Calculated properties

Sb2Se3 in C2/m, Se vacancy, site 4i at 0.12 0 0.96 by HSE06 (remark: further charges may be stable) => ε(2+/0) − Ev 0.57 eV, Ec − ε(2+/0) 0.26 eV
RbCr₃S₃ in P6₃/m, No. 176 by r2SCAN shifted to the HSE06 gap => absorption coefficient at 589 nm from direct transitions 6.8 per μm
Ni₂AuGa₂ in P4/mbm, No. 127, 197Au Mössbauer spectroscopy by r2SCAN => electric quadrupole splitting at the gold nucleus -0.36 mm/s, Vzz at the Au nucleus -3.43 ×10²¹ V/m², asymmetry parameter of the electric field gradient at Au 0.00
HgS in Fddd, No. 70 by r2SCAN+rVV10 => Vzz at the Hg nucleus -58.2 ×10²¹ V/m², asymmetry parameter of the electric field gradient at Hg 0.43, Hg quadrupolar coupling magnitude 545 MHz, position of the highest-frequency peak in the mercury NQR spectrum 281 MHz
LaCo₆Si₄ in P6̄m2, No. 187 by r2SCAN + spin-orbit coupling => magnetocrystalline anisotropy coefficient 0.043 MJ/m³, magnetic anisotropy energy (MAE) 0.013 meV per magnetic atom
15R-ZnS in R3m, electrons by HSE06 + spin-orbit coupling => S (600 K, doping 1e+19 cm⁻³) -192 μV/K
stannite Cu₂ZnSiTe₄ in I4̄2m, No. 121 by GW (G₀W₀@r2SCAN) => calculated energy gap 1.14 eV [expt.: band gap 1.47 eV (tetragonal)]
TlGeS₂ in Pnma, No. 62, chlorine-on-sulfur substitution (Cl_{S}), Wyckoff position 4c at (0.01, 0.25, 0.92) by HSE06 => ε(+/−) − Ev 1.35 eV, Ec − ε(+/−) 0.76 eV
C₁₉H₁₈N₂ in P1̄, No. 2 by r2SCAN+rVV10 shifted to the HSE06 gap => Abbe number Vd 9.0
BaAuSbTe3 in P21/m by r2SCAN+rVV10 => Au quadrupolar coupling magnitude 73.9 MHz, position of the highest-frequency peak in the gold NQR spectrum 41.9 MHz
MgGeF4 in C2 by r2SCAN+rVV10 => Mg root mean square displacement (1D RMSD) at 298 K 0.109 Å, Ge root mean square displacement (1D RMSD) at 298 K 0.128 Å, F root mean square displacement (1D RMSD) at 298 K 0.134 Å
VPd6Au in P4/mmm by r2SCAN => Au quadrupolar coupling magnitude 51.6 MHz, position of the highest-frequency peak in the gold NQR spectrum 25.8 MHz